DFT results

| compound | space group | system | method | remark | result |
|---|---|---|---|---|---|
| reaction Ir(MeCp)(chd)(g) + 63/2 N2O(g) → Ir(s) + 12 CO2(g) + 63/2 N2(g) + 15/2 H2O(g) | - | chd: 1,3-cyclohexadiene | ωB97M-V with measured sublimation enthalpies | this method missed its lab check | enthalpy change of the reaction at 298 K -97.76 eV |
| thermal ALD, film: RhAl, starting surface: RhAl(110), mixed Al/Rh termination, pulse sequence: Rh(CH2CHCH2)(CO)2, Al(CH3)3 | - | doses: 10 Pa for 2 s then 100 Pa for 10 s, with 5 s purges | a mean-field microkinetic model on RPBE//rev-vdW-DF2 (worse than guessing on published processes) | this model missed its lab check; the model has no sink for the precursor's carbon, so any that stays limits growth; no growth of RhAl, with solid C favoured; that may be false, as this functional puts deposition too far uphill | net Al deposition per ALD cycle at 100 °C 0.00 atoms/nm²; net Rh deposition per ALD cycle at 100 °C 0.00 atoms/nm²; net Al deposition per ALD cycle at 200 °C 0.00 atoms/nm²; net Rh deposition per ALD cycle at 200 °C 0.00 atoms/nm² |
| anti-CdI2-type Ti2O | P-3m1 | r2SCAN structure | HSE06 + Boltzmann transport with a constant relaxation time | the same calculation in r2SCAN missed its lab check on Hall coefficients for a constant mean free path; a component's sign depends on the scattering that is assumed | normal Hall coefficient at 295 K (low field along a, negative for n-type conduction) -3.88 ×10⁻¹⁰ m³/C; 295 K low-field ordinary Hall coefficient (B along c, electrons negative, holes positive) -1.37 ×10⁻¹⁰ m³/C; ordinary ⟨R_H⟩ (295 K, B → 0, orientation average) -3.04 ×10⁻¹⁰ m³/C |
| aqueous reaction H3PO4 + H9N3O2Si3 (SMILES O[Si]1(O)N[SiH2]N[SiH2]N1) → Si(OH)2(OP(O)(OH)2)(NHSiH2NHSiH2NH2) | - | 1 mol dm⁻³ in pure water, undissociated forms, no explicit solvent | ωB97M-V/C-PCM//B3LYP-D4 | checked against only a few measurements | Gibbs free energy of reaction at 25 °C -54.7 kJ/mol |
| Pt diffusion in the Σ9 symmetric tilt grain boundary of fcc Cu with (221) boundary plane and [1-10] tilt axis | - | - | r2SCAN | this method missed its lab check | activation energy for diffusion along [1-10] (including any defect formation energy) 1.12 eV; activation energy for diffusion along [11-4] (including any defect formation energy) 1.12 eV |
| H–Ne pair (neutral atoms, isolated) | - | lowest state found, E(AB) − E(A) − E(B) | scalar-relativistic MP2 | not checked against measurements | interaction energy at a separation of 1.2 Å 2.088 eV; interaction energy at a separation of 1.3 Å 1.561 eV; interaction energy at a separation of 1.4 Å 1.159 eV; interaction energy at a separation of 1.5 Å 0.854 eV; interaction energy at a separation of 1.6 Å 0.625 eV; interaction energy at a separation of 1.8 Å 0.329 eV |
| (10-10) LaCl3 surface | - | reaction La* + 3 Cl* + pyridine(g) → La vacancy + LaCl3(py)(g) (py = pyridine) at a top La atom (originally bonded to 8 Cl), cell area 1.96 nm² | RPBE//r²SCAN+rVV10 | not checked against measurements | overall reaction energy per atom removed 1.18 eV |
| the reaction Ti(N(CH3)2)* → Ti* + N(CH3)2* on Si/Ti-terminated C54-TiSi2(131) (axes a < b < c) | - | - | optB88-vdW//rev-vdW-DF2 | this method puts whole depositions too far uphill | reaction energy with each species adsorbed separately 0.62 eV |
| ZnInGaO4 | R3m | Si on In's site, ordered model, charge +1, no free-carrier scattering, 1e20 defects/cm³ | HSE06 (partly with r²SCAN force constants) + T-matrix and Boltzmann transport | the same calculation in r2SCAN missed its lab check on dopants that give free carriers; the real, disordered material conducts heat much less well | mean rate of pure mass-difference scattering of phonons by defects at 0.5 THz 0.0080 ns⁻¹; mean rate of pure mass-difference scattering of phonons by defects at 1 THz 0.12 ns⁻¹; mean rate of pure mass-difference scattering of phonons by defects at 1.5 THz 0.59 ns⁻¹; mean rate of pure mass-difference scattering of phonons by defects at 2 THz 1.4 ns⁻¹; mean rate of pure mass-difference scattering of phonons by defects at 3 THz 11 ns⁻¹; mean rate of pure mass-difference scattering of phonons by defects at 4 THz 26 ns⁻¹ |
| dissociation step *CH3C(C)CH → *CH3CCH + *C on the (110) facet of NiAl terminated by both Al and Ni | - | - | harmonic transition-state theory on optB88-vdW//rev-vdW-DF2 | the same calculation in rev-vdW-DF2 missed its lab check on barriers | log₁₀ of the forward rate constant k_f (s⁻¹) at 200 °C 2.2; log₁₀ of the forward rate constant k_f (s⁻¹) at 300 °C 4.2; log₁₀ of the forward rate constant k_f (s⁻¹) at 400 °C 5.5; log10 of the reverse rate constant in s⁻¹ at 300 °C, per site at unit coverages 4.0 |
| added Cu atom in a-Al2SiO5 | - | q = +2, E_F = E_g/2 above the VBM, average of the lowest-energy sites of all cells | PBEsol on r²SCAN geometries | not checked against measurements; a learned potential made the glass | insertion energy relative to bulk Cu 2.96 eV; E_sol (ref. free Cu atom) -1.11 eV |
| zinc blende gallium(III) arsenide | - | interstitial H (H_{i}) diffusion, path: the lowest for long-range travel, charge -1 | r2SCAN | - | migration energy 0.94 eV |